First-principles data

| crystal | space group | system | observed | method | result |
|---|---|---|---|---|---|
| Ti3TeS5 | P3m1 | - | - | r2SCAN+rVV10 | Ep,mid/Ep,max of the three principal plasma energies 1; solar-weighted absorptance of a planar surface 60 % |
| In6S7 | P21/m | - | - | a photodiode's simulation (drift-diffusion, with HSE06's gap and carriers and r2SCAN's spectrum) | photodiode 3 dB bandwidth 1.90 GHz; efficiency-bandwidth product 1.69 GHz; saturation photocurrent density 663.0 A/cm²; QE at 850 nm 89 % |
| Mg2HgTe3 | Imm2 | temperature: 300 | - | DFT-r2SCAN | lattice thermal conductivity κL in the c direction at 300 K from the phonon BTE with the r2SCAN functional 1.79 W/(m·K) |
| Sc5Co2 | C2/c | - | - | DFT-r2SCAN | bulk modulus 75 GPa |
| Al2Ti7O15 | C2/m | - | - | DFT-r2SCAN | bulk modulus 215 GPa |
| W2Mn3Si | P6_3/mmc | - | - | DFT-r2SCAN | width of the energy window where the principal components of Re ε differ in sign 0.00 eV; CIE 1976 a,b chroma 4; lightness L* 80.3; a* value 1; yellowness (b*) 4; minimum plasma frequency over polarization directions 1.82 eV |
| Ag2HgSiSeS3 | Cm | - | - | DD-RSH-CAM with spin-orbit coupling | calculated band gap 1.7 eV |
| La2MgSb4 | P-4m2 | (111) surface | - | r2SCAN+rVV10 | γ_surf 0.8 J/m2 |
| scandium digermanide | Cmcm | - | - | DFT (LDA) | modulus of rigidity (G) 69 GPa; Young's modulus (Y) 167 GPa |
| CaGaSn | P6_3/mmc | (0001) surface plane | - | DFT-r2SCAN | γ_surf 0.8 J/m2 |
| antiperovskite La3SnN | - | - | - | r2SCAN+rVV10 | modulus of rigidity (G) 46 GPa; Young's modulus (Y) 115 GPa |
| CaZn2P2 | P-3m1 | - | - | an optimally tuned hybrid (PBE-based, with a spin-orbit correction) | calculated optimally tuned hybrid-functional separation between the lowest direct gap and the fundamental gap 0.39 eV |
| Mg2CdTeS2 | Cmc2_1 | - | - | r2SCAN+rVV10 | E_form -1.2 eV per atom |
| Tl2Mn3S6 | C2/m | (2 0 -1) surface plane | - | DFT-r2SCAN | WF 4.7 eV |
| Ag2CdIn | Pmm2 | - | - | DFT-r2SCAN | density 9.48 g/cc; E_compound − E_competing phases 18 meV atom⁻¹; atomization energy per atom 2.35 eV per atom; electronic DOS g(EF) 0.25 per eV per atom |
| CdAs2 | I4122 | start: r²SCAN | band gap 1.0 eV (approximate value, crystalline) | GW (G0W0@r2SCAN) | calculated band gap 0.8 eV |